Computed values

When the reaction Al* + 3 F* + CH3OH(g) → Al vacancy + AlF2(OCH3)(g) + HF(g) at a top Al atom (originally bonded to 4 F and 2 O) on amorphous AlOF (in a rebuilt form of the surface, 1.39 nm² cell) is calculated with rev-vdW-DF2//r2SCAN+rVV10 (remark: r2SCAN+rVV10 missed its lab check on which materials etch; one site of one small amorphous model), the overall reaction energy per atom removed is 5.13 eV.
When the etch reaction ZrF4(s) + 2 HCl(g) → ZrF2Cl2(g) + 2 HF(g) of bulk ZrF4 (C2/c) is calculated with rev-vdW-DF2//r2SCAN+rVV10 (remark: only r2SCAN+rVV10 has a lab check's verdict), the overall reaction energy per atom removed is 2.35 eV.
We ran rev-vdW-DF2//r2SCAN+rVV10 on the reaction Al* + 3 HCl(g) + NH3(g) → Al vacancy holding 3 H + AlCl3(NH3)(g) at a top Al atom (originally bonded to 3 O) on unmodified α-Al$_2$O$_3$(0001) surface (surface area of 1.37 nm² per cell) (remark: not checked against measurements) and found that its overall reaction energy per atom removed is -2.78 eV.
When the reaction Hf* + 4 Cl* + 2 CH3OH(g) → Hf vacancy + HfCl2(OCH3)2(g) + 2 HCl(g) at a top Hf atom (originally bonded to 4 O and 3 Cl) on Cl-covered monoclinic HfO$_2$($\bar{1}$11), 9.2 Cl atoms/nm² (surface area of 1.31 nm² per cell) is calculated with HSE06-D3(BJ)//r2SCAN+rVV10 (remark: r2SCAN+rVV10 missed its lab check on which materials etch; includes the strain of a crowded layer; may include a rearrangement of the surface), the overall reaction energy per atom removed is 2.18 eV.
When the reaction Al* + 3 F* + en(g) → Al vacancy + AlF3(en)(g) (en = ethylenediamine) at a top Al atom (originally bonded to 5 F) on α-AlF3(01-12) at its fivefold site (1.92 nm² cell) is calculated with ωB97M-V//r2SCAN+rVV10 (remark: not checked against measurements), the overall reaction energy per atom removed is 3.36 eV.
When the etch reaction YF3(s) + 2 pyridine(g) → YF3(py)2(g) (py = pyridine) of bulk YF3 (Pnma) is calculated with ωB97M-V//r2SCAN+rVV10 (remark: only r2SCAN+rVV10 has a lab check's verdict), the overall reaction energy per atom removed is 2.25 eV.
When the reaction Sc* + 3 F* + 2 HCOOH(g) → Sc vacancy + ScF(HCOO)2(g) + 2 HF(g) at a top Sc atom (originally bonded to 5 F) on ScF3(100) at its fivefold site (1.62 nm² cell) is calculated with HSE06-D3(BJ)//r2SCAN+rVV10 (remark: r2SCAN+rVV10 missed its lab check on which materials etch; the vacancy's form may be peculiar to r2SCAN+rVV10), the overall reaction energy per atom removed is 5.37 eV.
We ran ωB97M-V//r2SCAN+rVV10 on the reaction La* + 3 F* + SiH4(g) → La vacancy + LaHF2(g) + SiH3F(g) at a top La atom (originally bonded to 9 F) on LaF$_3$(0001) (surface area of 1.33 nm² per cell) (remark: r2SCAN+rVV10 missed its lab check on which materials etch) and found that its overall reaction energy per atom removed is 7.80 eV.
We ran RPBE//r2SCAN+rVV10 on the etch reaction ZnO(s) + 2 Hdmae(g) → Zn(dmae)2(g) + H2O(g) (dmae = 2-dimethylaminoethoxide) of ZnO bulk phase (P63mc) (remark: only r2SCAN+rVV10 has a lab check's verdict) and found that its overall reaction energy per atom removed is 0.70 eV.
When the reaction Ga* + 3 F* + 3 SiCl4(g) → Ga vacancy + GaCl3(g) + 3 SiFCl3(g) at a top Ga atom (originally bonded to 3 F and 2 O) on (010) surface of fluorinated β-Ga$_2$O$_3$, 11.6 F atoms/nm² (surface area of 1.37 nm² per cell) is calculated with r2SCAN+rVV10 (remark: this method missed its lab check on which materials etch; the surface is metastable, as it has a lower form), the overall reaction energy per atom removed is 2.20 eV.
When the etch reaction NiCl2(s) + SMe2(g) → NiCl2(SMe2)(g) of NiCl$_2$ bulk phase (R-3m) is calculated with RPBE//r2SCAN+rVV10 (remark: only r2SCAN+rVV10 has a lab check's verdict), the overall reaction energy per atom removed is 0.14 eV.
We ran HSE06-D3(BJ)//r2SCAN+rVV10 on the reaction Hf* + 4 F* + 3 Al(CH3)3(g) → Hf vacancy + HfF(CH3)3(g) + 3 AlF(CH3)2(g) at a top Hf atom (originally bonded to 6 F) on HfF$_4$ in the amorphous phase (surface area of 1.39 nm² per cell) (remark: r2SCAN+rVV10 missed its lab check on which materials etch; one site of one small amorphous model) and found that its overall reaction energy per atom removed is 3.46 eV.